According to r2SCAN meta-GGA, C replacing Si at the coincidence-lattice interface between Si-terminated NiSi2(111) and Ta-terminated TaN(0001) in the WC structure (0.88 nm² of interface per solute atom, surface cell ratio 7:12, relative rotation 10.9°, residual TaN strain -1% / -1%) (remark: not checked against measurements; an idealized interface, with no sites tried inside the TaN; the host has moments that may be an artifact; the conductor would break within itself first) has a free-surface segregation energy from its most stable form, off the lattice sites beside an empty Si site, in bulk NiSi2 (negative if bound) (solute on the NiSi2 fracture surface) of -0.24 eV.